Simulation summary

Within r2SCAN, TiSiC2 in R3m (R3m order with 38% unlike pairs) (remark: doubtful) is found to have a mean electron effective mass of 0.96 electron masses.
Within LDA, Cs2SnCl5Br in I4mm is found to have a mean electron effective mass of 0.51 electron masses.
theta-Al2O3 in C2/m (+3.6% uniaxial strain along [100], other dimensions held) was studied in mBJ, where its mean electron effective mass equals 0.43 electron masses.
Within GLLB-SC, tetragonal strontium molybdate(VI) (at 8 GPa) is found to have a mean electron effective mass of 3.54 electron masses.